Calculated properties

compound	space group	system	functional	γ_surf [J/m²]
W3Mo (110)	No. 225	-	DFT (r2SCAN)	3.41
Y4Pt9Al24 (010)	No. 12	-	DFT (r2SCAN)	1.65
CeY3N4 (100)	No. 221	-	DFT (r2SCAN)	1.04
Li7CaBi	P3m1	(10-10) surface	r2SCAN+rVV10	0.55
ZrGaAl2 (001)	No. 139	-	DFT (r2SCAN)	1.70
BaIrO4 (10-1)	No. 2	-	DFT (r2SCAN)	0.42
Y2MgPdO6 (112)	No. 14	-	DFT (r2SCAN)	1.66
KWO3 (310)	No. 221	-	r2SCAN+rVV10	1.41